First-principles data

BaSrTi₂O₆ (#6)
functional: r2SCAN
mean electron mass: 0.81 m_e

AlB₄N₅ (#160)
functional: PBE
mean electron mass: 0.51 m_e

CdZn₃S₃Se (#160)
functional: PBE+D3
mean electron mass: 0.15 m_e

Al₆Se₅S (#8)
functional: r2SCAN+rVV10
remark: doubtful
mean electron mass: 0.45 m_e

Pb5SnS4Se2 (C2/m), +1.5% uniaxial strain along [010]
functional: r2SCAN
mean electron mass: 0.16 m_e

ordered Mg₀.₅Cd₀.₅S (#160), (0001) plane strained biaxially by +2%, remaining dimensions unchanged
functional: RPBE
mean electron mass: 0.19 m_e

SiO₂ (#74)
functional: PBE
mean electron mass: 0.61 m_e
observed: SiO2 (amorphous): electron mass 0.5 m_e (film, tunnelling effective mass, thermally grown thin oxide, Fowler-Nordheim tunnelling)

BiAsCr₂O₆ (#146)
functional: PBE
mean electron mass: 0.93 m_e

Li2PtP2O7 (Imma)
functional: rSCAN
mean electron mass: 3.18 m_e

LiAgP2Se6 (C2)
functional: PBE
mean electron mass: 0.54 m_e

cassiterite (SnO₂), pressure: 12 GPa
functional: LDA
mean electron mass: 0.22 m_e
observed: SnO2 (P42/mnm) at ambient pressure: electron mass 0.3 m_e (density-of-states)

Se (P3121), +2% uniaxial strain along [11-20], other dimensions held
functional: LDA
remark: doubtful: the gap is so narrow that the bands may be inverted
mean electron mass: 0.07 m_e